Q: What does DFT-PBEsol give for a neutral magnesium vacancy defect ($\mathrm{Vac_{Mg}}$) (next to 12 Mg, 1 Ni and 1 Sr) in SrMg$_{11}$Ni (C2/m) (52-atom host supercell, chemical potentials taken from the elemental phases)?
A: The E$_f$ is 0.9 eV.

Task: estimate the DFT-PBEsol result for a neutral tellurium vacancy defect ($\mathrm{Vac_{Te}}$) (site 1 of 2) in BeZnTe$_2$ (Pmc2$_1$) (32-atom host supercell, chemical potentials taken from the elemental phases).
Answer: E$_f$ 3.4 eV